r2SCAN predicts that GaZrHf2N in Cmcm has a compression modulus of 165 GPa. the study of a defect (r2SCAN, against HSE06's band edges) predicts that a Zn_i center in MgBaO2 in P3_121 has a defect formation energy at mid-gap under the most favorable growth conditions of 1.28 eV and a ΔEf of the interstitial (EF at mid-gap, μ of the pure element) of 1.19 eV.